First-principles data

Al₂B₄N₅As (R3), Cd(Al) (site 2 of 2), substituted fraction x = 1/8 / DFT (PBEsol) / substitutional energy: 5.30 eV
cubic BAs (F-43m), Cu substituting for B, 1 in 27 / PET-OMat-S (machine-learned potential) / substitutional energy: 1.77 eV
AgGaP2Se6 (P-31c), Cd substituting for Ga, 1 in 4 / DFT-LDA (remark: doubtful: it includes the strain energy of another functional's geometry) / substitutional energy: 0.40 eV
AgAuS (P2₁/m), P(S), substituted fraction x = 1/12 / DFT-LDA (remark: doubtful: it includes the strain energy of another functional's geometry) / substitutional energy: 1.10 eV
Ti₆N (C2/m), W(Ti), substituted fraction x = 1/24 / DFT (PBEsol) / substitutional energy: 0.64 eV
Ba₂Ir₃O₉ (I23), F(O) (site 1 of 2), substituted fraction x = 1/18 / DFT (PBEsol) / substitutional energy: -0.94 eV
K₂MgC₂O₆ (R-3m), Al(C), substituted fraction x = 1/8 / r2SCAN+D3(BJ) / substitutional energy: 0.46 eV
Cu₂CdSnSe₂Te₂ (Fmm2), As(Te), substituted fraction x = 1/8 / DFT (PBEsol) / substitutional energy: 0.57 eV
ordered GaSe₀.₂₅S₀.₇₅ (P-6m2), Al(Ga) (site 3 of 4), substituted fraction x = 1/32 / r2SCAN+D3(BJ) / substitutional energy: -0.54 eV
AgZn₂AlO₄ (I-42m), Cl(O), substituted fraction x = 1/20 / r2SCAN meta-GGA (remark: doubtful) / substitutional energy: 2.38 eV
InTe (Fm-3m), Pb substituting for In, 1 in 16 / MS-B86bl (remark: doubtful: it includes the strain energy of another functional's geometry) / substitutional energy: 0.00 eV
Ge₇S₃Se₂Te₂ (P1), As(Te) (site 2 of 2), substituted fraction x = 1/4 / DFT-LDA / substitutional energy: 0.21 eV
pyrochlore Nd₂Sn₂O₇, S(O) (next to 4 Nd), substituted fraction x = 1/28 / DFT (PBEsol) (remark: doubtful: the run may have ended in a false, metastable or unconverged electronic or spin state) / substitutional energy: 5.40 eV
La₂Zn₆Ge₃ (P-62m), Al(Zn) (7-fold site), substituted fraction x = 1/18 / DFT-LDA (remark: doubtful: it includes the strain energy of another functional's geometry) / substitutional energy: 0.15 eV
InGeTe (R-3m), Sn substituting for In, 1 in 8 / PBEsol+D3(BJ) (remark: doubtful: it includes the strain energy of another functional's geometry) / substitutional energy: 0.60 eV
K₂TlInO₄ (P2/m), Ga(Tl), substituted fraction x = 1/6 / DFT-LDA (remark: doubtful: it includes the strain energy of another functional's geometry) / substitutional energy: -2.54 eV
YRhH₆ (R-3m), Ba(Y), substituted fraction x = 1/4 / r2SCAN meta-GGA / substitutional energy: 2.40 eV
ZrPtSi (P63mc), Fe substituting for Pt, 1 in 12 / HSE06 hybrid DFT / substitutional energy: 2.69 eV
MgMnIn₄Se₈ (R3m), Bi(Se) (next to 3 In and 1 Mg), substituted fraction x = 1/16 / DFT (PBEsol) (remark: not the ground state) / substitutional energy: 2.16 eV
Sr₂SnO₄ (P4₂/ncm), Se(O) (site 2 of 3), substituted fraction x = 1/16 / SevenNet-l3i5 (machine-learned potential) / substitutional energy: 4.41 eV
In₅GaP₅As (P3m1), Ge(P) (site 4 of 5), substituted fraction x = 1/20 / DFT (PBEsol) / substitutional energy: 1.28 eV
Mg2Y3Au2AgIn (Cm), Cu substituting for Au, 1 in 6 / r2SCAN meta-GGA / substitutional energy: 1.57 eV
Al3GaSb3As (R3m), Sn substituting for Ga, 1 in 4 / optB88-vdW (remark: doubtful: it includes the strain energy of another functional's geometry) / substitutional energy: 0.93 eV
Cu2PdGeSe4 (I-42m), As substituting for Se, 1 in 16 / r2SCAN meta-GGA / substitutional energy: 0.51 eV